Task: estimate the PBEsol result for CsNaCdO2 (cesium sodium cadmium oxide) (C2/m) (remark: doubtful).
Answer: static dielectric constant 14.2

Task: estimate the r2SCAN result for CaCdSn2O6 (calcium cadmium tin oxide) (Imm2).
Answer: static dielectric constant 25.7